Simulation summary

According to learned potential, on a structure that it relaxed and DFT didn't, a (001) slab of Hf₂Cu₂In (P4/mbm) has an adsorption energy of Cl by a learned potential, which relaxed the structure of -3.17 eV, an adsorption energy of OH by a learned potential, which relaxed the structure of -2.54 eV and an adsorption energy of Cl less that of OH by a learned potential, which relaxed the structure of -0.63 eV.
According to PET-MAD, on a structure that it relaxed and DFT didn't, a (110) slab of B2 TiCo (Pm3̄m) has an adsorption energy of Cl by a learned potential, which relaxed the structure of -2.35 eV, an adsorption energy of OH by a learned potential, which relaxed the structure of -1.98 eV and an adsorption energy of Cl less that of OH by a learned potential, which relaxed the structure of -0.38 eV.